* rhombohedral Cr3NiGe4 [#146]: r2SCAN net magnetization 0.00 Bohr magnetons per atom
* AlHfVO6 [P21/c]: r2SCAN net magnetization 0.00 Bohr magnetons per atom
* monoclinic TiRuS3 [#11]: r2SCAN+rVV10 net magnetization 0.00 Bohr magnetons per atom
* trigonal ZrTi3Mn3Fe3Si2 [#156]: r2SCAN net magnetization 0.43 Bohr magnetons per atom
* trigonal ZnTiN2 [#156]: r2SCAN net magnetization 0.00 Bohr magnetons per atom
* orthorhombic Ta2Se5 [#59]: r2SCAN+rVV10 net magnetization 0.00 Bohr magnetons per atom
* rhombohedral TlBiSe2 [#166]: r2SCAN+rVV10 net magnetization 0.00 Bohr magnetons per atom
* monoclinic AgSbTe3 [#11]: r2SCAN+rVV10 net magnetization 0.00 Bohr magnetons per atom
* orthorhombic ThMnZnSi [#63]: r2SCAN net magnetization 0.00 Bohr magnetons per atom
* tetragonal HgMn2Te2 [#139]: r2SCAN+rVV10 net magnetization 0.00 Bohr magnetons per atom
* Y2Mo3N6 [P63/mcm]: r2SCAN net magnetization 0.00 Bohr magnetons per atom
* tetragonal Cu2ScGaS4 [#82]: r2SCAN net magnetization 0.00 Bohr magnetons per atom
* rhombohedral Na5MnOF5 [#160]: r2SCAN+U net magnetization 0.00 Bohr magnetons per atom
* cubic BaAs2O6 [#213]: r2SCAN net magnetization 0.00 Bohr magnetons per atom
* monoclinic SiO [#4]: r2SCAN net magnetization 0.00 Bohr magnetons per atom
* hexagonal NiSi [#191]: r2SCAN (remark: the magnetic order is undecided) net magnetization 0.06 Bohr magnetons per atom